Computed values

Compound	Symmetry	measured	Functional	Result
Bi2Cd2S3I4	P-3m1	-	r2SCAN+D4	V/N 31.6 Å³/atom
LiMg<sub>6</sub>Ga	Amm2	-	r2SCAN meta-GGA	mass density 2.21 g/cm3; decomposition energy (negative if stable) 51 meV/atom; cohesion energy 1.89 eV per atom; DOS(E<sub>F</sub>) 0.32 per eV per atom
MoPt	Pmma	-	PBEsol, Reuss's bound at 300 K	B<sub>R</sub> (300 K, PBEsol) 295.2 GPa
PbTaS2	P63/mmc	-	r2SCAN, for the best-conducting or the mean polarisation	lowest plasmon resonance energy (max-conductivity or avg. polarization) 19.01 eV
Ca3Mg4Si4	Immm	-	r2SCAN meta-GGA	ΔE<sub>f</sub> -0.43 eV per atom
K2Mg3SiAs4	C222	-	r2SCAN+rVV10	magnetic moment per atom 0.00 μB/atom
vanadium pentoxide (V<sub>2</sub>O<sub>5</sub>)	Pmc2<sub>1</sub>	V2O5 (Pmmn): static permittivity = 13.8	r2SCAN meta-GGA	static ε<sub>r</sub> 19.9
YMgPt<sub>2</sub>	Fm-3m	-	r2SCAN meta-GGA	magnetic moment per atom 0.00 μB/atom
calcium carbonate (CaCO<sub>3</sub>)	P6<sub>3</sub>22	-	HSE06 hybrid DFT	calculated minimum direct band gap 6.55 eV
yttrium tritelluride (YTe<sub>3</sub>)	Cmcm	-	DFT (PBEsol)	superconducting coherence length in the clean limit 12623 nm; twice the first moment of the Eliashberg function α²F(ω) 62 meV²; London penetration depth λ<sub>L</sub> in the clean limit 39 nm; logarithmically averaged phonon energy ħω_log 11.9 meV
PbBi<sub>12</sub>O<sub>20</sub>	I23	-	an optimally tuned hybrid (PBE-based, with a spin-orbit correction)	calculated difference between the minimum direct gap and the fundamental gap with the optimally tuned hybrid functional 0.00 eV
RbK(IO3)2	P21/c	-	r2SCAN meta-GGA	mass density 3.99 g/cm3; decomposition energy (negative if stable) 47 meV/atom; cohesion energy 3.07 eV per atom
Re2BeB	P3m1	-	r2SCAN meta-GGA	ΔE<sub>f</sub> -0.01 eV per atom
RbCuO<sub>2</sub>	Cmcm	-	r2SCAN+rVV10	magnetic moment per atom 0.00 μB/atom
CaHfF<sub>6</sub>	Fm-3m	-	r2SCAN meta-GGA	V/N 19.2 Å³/atom
BaZnF4	Cmc21	-	r2SCAN meta-GGA	magnetic moment per atom 0.00 μB/atom
germanium dioxide (GeO<sub>2</sub>)	I-42d	-	r2SCAN meta-GGA	m<sub>h</sub>* along the heaviest direction 5.872 m_0; vertical energy spacing from the valence band edge to the next band below 0.18 eV
ordered NiGa<sub>0.5</sub>Al<sub>0.5</sub>	Fm-3m	-	DFT (PBEsol)	smallest principal value of the phonon-limited resistivity tensor at room temperature 7.61 μΩ-cm; ρ<sub>max</sub>/ρ<sub>min</sub> over crystal directions 1.00; ρ<sub>ph</sub>(77 K) from Ziman's resistivity formula 1.27 μΩ-cm; phonon-limited (1/ρ)(dρ/dT) at room temperature 0.36 % per K; Drude scattering time τ at room temperature 12.2 fs; DFT-PBEsol intraband plasma frequency 7.26 eV
Mg<sub>6</sub>SbPN<sub>2</sub>	P4/mmm	-	r2SCAN meta-GGA	ΔE<sub>f</sub> -0.80 eV per atom
TaHS	P-3m1	-	DFT (PBEsol)	calculated band gap 0.00 eV
CsAuZn	P4/nmm	-	phonons alone in PBEsol, at 300 K	electronic mean free path ℓ at room temperature 7.5 nm
LiNbO3-type FeInO<sub>3</sub>	-	-	r2SCAN+U	mass density 6.40 g/cm3; decomposition energy (negative if stable) 35 meV/atom
ReO2I2	I4/mmm	-	DFT (PBE)	mass density 6.26 g/cm3; decomposition energy (negative if stable) 22 meV/atom; cohesion energy 4.23 eV per atom; DOS(E<sub>F</sub>) 0.83 per eV per atom
CaIn2P2	P63/mmc	-	r2SCAN meta-GGA	optical dielectric constant calculated with r2SCAN 10.14